Calculated properties

We ran hybrid DFT (HSE06) on Ag<sub>2</sub>CdGeTe<sub>2</sub>Se<sub>2</sub> [No. 5] and found that its theoretical least direct gap is 0.96 eV.
We ran DFT (r2SCAN) on the Zn<sub>2</sub>SiS<sub>4</sub>(101) surface [No. 121] and found that its surface energy is 0.37 J/m2.
When CaNi<sub>2</sub>(O<sub>2</sub>)(PO<sub>4</sub>)<sub>2</sub> [No. 12] is calculated with r2SCAN+U, the volume is 11.2 Å³/atom.
We ran DFT-PBEsol on the (211) surface plane of Ni-Ga compound NiGa<sub>5</sub> [No. 140] (spin polarisation off) and found that its work function is 4.32 eV.
We ran DFT (r2SCAN) on the (113) surface plane of Sc-Mg-Zn compound Sc<sub>2</sub>MgZn<sub>3</sub> [No. 123] and found that its work function is 3.43 eV.
We ran AMSET without the carriers' screening of phonons (r2SCAN's bands fitted to HSE06's, with spin-orbit coupling) on AuScS<sub>2</sub> (gold scandium sulfide) [No. 166] and found that its share of polar phonons in the pure crystal's scattering of electrons at 900 K is 93 %, its ratio of the best axis's peak power factor with electrons at 900 K by AMSET to the worst axis's at that doping is 1.8, its peak power factor with electrons at 900 K by AMSET along the best axis is 25.7 μW/(cm K²), its conductivity with 10¹⁹ electrons per cm³ at 900 K by AMSET is 11 S/cm and its mobility with 10¹⁹ electrons per cm³ at 900 K by AMSET is 7 cm²/(V s).
We ran hybrid DFT (HSE06) on Ca<sub>3</sub>PbSe<sub>4</sub> (calcium lead selenide) [No. 221] and found that its theoretical band gap is 1.43 eV.
When the Ba-Zn compound Ba<sub>2</sub>Zn [No. 139] is calculated with vdW-DF3-opt2, the volume is 41.0 Å³/atom.